Computed values

When Ru$_2$Ni$_6$InSi$_{15}$ (space group #8) is calculated with HSE12s, the DOS near E$_F$ (about ±0.4 eV) is 0.192 states/eV per atom.
When MnPdNiGa (100) (space group #119) (3.8 Å thick) is calculated with HISS, the WF is 4.26 eV.
We ran r2SCAN on substitutional oxygen on the nitrogen site (site 5 of 5) in In$_4$Al$_2$N$_5$P (space group #156) (1 of 15 replaced) and found that its unit-cell parameter a is 3.528 Å, its c lattice constant is 17.23 Å, its average distance from the dopant site to its nearest neighbor is 1.852 Å and its ΔV$_{atom}$/V$_{atom}$ is 0.797 %.
We ran PBEsol on Mn$_4$FeNi$_5$ (101) (space group #123) (10.7 Å thick) and found that its surface energy γ is 2.42 J m-2.
We ran HSE06 on the (100) surface of AgPbSeF (space group P4/nmm) (4.1 Å film) and found that its electron affinity (EA) is 2.81 eV.
When Cs$_2$GeSeTe (010) (space group #11) (4.4 Å thick) is calculated with PBEsol, the computed band gap is 1.23 eV.
We ran MACE-MPA-0 (machine-learned potential) on a neutral silicon vacancy defect (next to 1 C) in GeSiC (space group #8) (36-atom supercell, referenced to the pure elements) (remark: doubtful: it relaxed to a cell whose proportions differ from the given one's by over 8%) and found that its formation enthalpy is 0.71 eV.
We ran PBEsol on V3Ru5 (space group Pbam) (remark: without LO-TO splitting) and found that its highest phonon wavenumber at q = 0 (without LO–TO splitting) is 298 cm-1.
When a neutral magnesium self-interstitial in MgInBi (space group #216) (supercell size: 24 atoms) is calculated with HSE06 (remark: doubtful), the total spin moment per cell is 0.250 μB and the highest spin magnetic moment among all atomic sites is 0.010 μB.
We ran TPSS on Sc$_4$SnGeO$_4$ (space group #65) and found that its DOS near E$_F$ (about ±0.4 eV) is 0.192 states/eV per atom.
When Mn$_2$Fe$_2$Co (space group #69) is calculated with r2SCAN (remark: doubtful: it relaxed to a cell whose proportions differ from the given one's by over 8%), the longitudinal sound velocity v$_l$ (polycrystalline) is 5.350 km/s, the shear sound speed (polycrystalline) is 2.684 km/s and the θ$_D$^el is 384.5 K.
When a neutral aluminum vacancy defect (4-fold site) in Ba$_2$In$_5$Al$_3$ (space group #115) (supercell size: 30 atoms) is calculated with r2SCAN, the mean outward NN displacement Δr around the defect is 0.148 Å and the displacement d$_{max}$ of the most displaced host atom is 0.196 Å.